First-principles data

YTh3C4 [Pm-3m] / r²SCAN / formation enthalpy: -0.4 eV per atom
Nb2CP [P63/mmc] / r²SCAN+rVV10 / formation enthalpy: -0.9 eV per atom
La4Nb3O12(AsO4) [P-4] / r²SCAN / formation enthalpy: -3.2 eV per atom
SrZnBiSb [I4/mmm] / r²SCAN+rVV10 / formation enthalpy: -0.6 eV per atom
CsSn2I4Cl [I4/mcm] / r²SCAN / formation enthalpy: -1.0 eV per atom
zinc-blende BeS / HSE / formation enthalpy: -1.2 eV per atom; vs experiment: formation enthalpy -56.1 kcal/mol (sphalerite, powder)
PbGeBr2Cl2 [Pm] / optB86b-vdW / formation enthalpy: -0.9 eV per atom
tolbachite (CuCl2) / r²SCAN+rVV10 / formation enthalpy: -0.8 eV per atom; vs experiment: formation enthalpy -220.1 kJ/mol, or -0.7604 eV/atom (298 K)
PbS [C2/m] / r²SCAN / formation enthalpy: -0.6 eV per atom; vs experiment: PbS (Fm-3m): formation enthalpy -100.4 kJ/mol (298 K)
α-ThNi2P2 / r²SCAN / formation enthalpy: -1.1 eV per atom
LaNi3B2 [P6/mmm] / r²SCAN / formation enthalpy: -0.3 eV per atom
PdCuZn [Cmcm] / r²SCAN / formation enthalpy: -0.3 eV per atom